crystal & space group & case & theory & remark & result \\
\hline
O3-type sodium chromium disulfide & - & (11$\bar{2}$0) facet, 7.1-Å-thick slab & DFT-PBEsol & - & γ$_{surf}$ 0.88 J/m2 \\
laitakarite (Bi$_{4}$Se$_{3}$) & - & neutral vacancy on the Bi sublattice (VBi) (next to 6 Se), supercell size: 28 atoms & PBE+D3(BJ) & doubtful: the moment doesn't fit the electron count, so bands are partly filled on this k-mesh & net spin magnetic moment per cell 0.632 μ_B; maximum site-projected spin moment 0.038 μ_B \\
In2Ga2SSe3 & P3m1 & Hg substituting for Ga (next to 1 Ga and 3 Se), 1 in 8 & PBE+D3(BJ) & doubtful: the moment doesn't fit the electron count, so bands are partly filled on this k-mesh & calculated largest spacing between adjacent energy levels near the Fermi level 0.426 eV; calculated energy gap between occupied and unoccupied states 0.000 eV \\
InGaSe2 & R3m & sheet, 1 layer & DFT-PBEsol & doubtful & CBM depth below vacuum 4.50 eV \\